First-principles data

According to SevenNet-0 (machine-learned potential), a (0 0 1)-oriented NaCl-type BiSc surface (film 9.0 angstroms in thickness) has a γ_surf of 0.52 J m⁻². At the PBE+D3(BJ) level, a sheet of HfTe2 (P-3m1) (3 layers) shows an average nearest-neighbor distance of 2.873 Å, a thickness t measured between outermost atomic centres of 16.82 Å and a mean layer spacing of 6.610 Å. According to PBEsol, the (10-10) surface of AuCuSn2 (P-3m1) (14.7 Å film) has an average nearest-neighbor distance of 2.645 Å, a slab thickness between the outermost nuclei of 13.07 Å and a minimum atomic pair distance r_min of 2.602 Å. According to r2SCAN, a neutral silicon-on-tin antisite defect in ordered Si0.5Ge0.375Sn0.125 (P3m1) (32-atom supercell, referenced to the pure elements) (remark: doubtful: it includes the strain energy of another functional's geometry) has a formation energy of -0.52 eV. At the PET-MAD-S 1.6 (machine-learned potential) level, a neutral lead vacancy (next to 3 S and 3 Se) in Pb3SSeTe (P3m1) (24-atom supercell, referenced to the pure elements) shows a formation energy of 1.73 eV. At the r2SCAN level, a neutral Sn-on-Si antisite (site 4 of 4) in SnSi4Ge5 (Cm) (30-atom cell, from the pure elements) shows a formation energy of 0.22 eV. At the PBEsol level, a (1 1 1)-oriented face-centered cubic Ag surface (film 9.6 angstroms in thickness) shows a mean density of states in a window of roughly ±0.2 eV centred on E_F of 0.312 states/eV per atom. According to r2SCAN, Sn3Cd3Ni2Pt2 (Pm) has an average volume per atom of 18.9 A^3/atom. According to HSE06, a neutral oxygen vacancy (site 6 of 6) in Zn5MgO6 (Cm) (36-atom host supercell) has a calculated largest E_g near the Fermi energy of 2.859 eV and a calculated HOMO-LUMO energy gap ΔE_HL of 2.859 eV. According to PBE, a (0 1 0)-oriented CoB4 surface (Pnnm) (film 10.6 angstroms in thickness) (remark: doubtful: it includes the strain energy of another functional's geometry) has a γ_surf of 3.32 J m⁻². According to HSE06@PBE, a (1 1 1)-oriented Si-I surface (film thickness: 12.5 Å, termination: H) has an ionization potential of 5.10 eV. According to PBE+D3(BJ), Hf3S3TeSe2 (C2/m) has an average bond length from Se to its 3 closest atoms of 2.652 Å and an average bond length from Te to its 3 closest atoms of 2.849 Å.